Computed values

Q: What does r²SCAN+rVV10 give for the reaction [C2F3O2]* + HfCl4 → Cl* + [C2F3O2]HfCl3 at a full inhibitor layer of CF3COOH (bound by CF3COOH + OH* → C2O2F3* + H2O; 3.4 per nm²), less one molecule per cell, on amorphous SiO2 with 4.1 OH per nm² (1.45 nm² cell) (remark: not checked against measurements; one patch of a glass that a learned potential made; the slab has a lower form)?
A: The energy of the transition state with respect to the separated reactants is 0.40 eV, the energy barrier with respect to the adsorbed state is 1.36 eV, the energy of the adsorbed products relative to the separated reactants is -0.32 eV and the overall energy change of reaction from isolated reactants to isolated products is 0.27 eV.

Q: What does HSE06-D3(BJ)//r²SCAN+rVV10 give for the reaction [C5H7O2]* + Mo(NMe2)4 → NMe2* + [C5H7O2]Mo(NMe2)3* (Mo(NMe2)4 = tetrakis(dimethylamido)molybdenum) at a full inhibitor layer of acetylacetone (enol) (bound by Hacac + OH* → C5H7O2* + H2O; 3.6 per nm²), less one molecule per cell, on a-Al$_{2}$O$_{3}$ slab with 7.2 surface OH per nm² (1.11 nm² cell) (remark: not checked against measurements; a higher saddle may lie on the way; an unconfirmed saddle; one patch of a glass that a learned potential made; the slab has a lower form)?
A: The energy of the transition state with respect to the separated reactants is 2.06 eV and the energy barrier with respect to the adsorbed state is 2.85 eV.

Q: What does ωB97M-V//r²SCAN+rVV10 with a CCSD(T) cluster correction give for the reaction N-H* + SiMe3(NMe2) → N-SiMe3* + HNMe2 (SiMe3(NMe2) = (dimethylamino)trimethylsilane) on Si-H/NH-terminated β-Si$_{3}$N$_{4}$(0001) (6.0 and 6.0 nm⁻², respectively) (1.50 nm² cell) (remark: r2SCAN+rVV10 missed its lab check on barriers)?
A: The energy of the transition state with respect to the separated reactants is 1.36 eV.

Q: What does r²SCAN+rVV10 give for the reaction SiH2(NEt2)2 → SiH(NEt2)2* + H* (SiH2(NEt2)2 = bis(diethylamino)silane) at a full inhibitor layer of (dimethylamino)trimethylsilane (bound by SiMe3(NMe2) → SiC5H14N* + ½ H2; 1.9 per nm²), less one molecule per cell, on bare ruthenium(0001) (1.57 nm² cell) (remark: not checked against measurements; the inhibitors move aside, over an unknown barrier)?
A: The energy of the transition state with respect to the separated reactants is -3.84 eV, the energy barrier with respect to the adsorbed state is 0.02 eV and the energy of the adsorbed products relative to the separated reactants is -3.93 eV.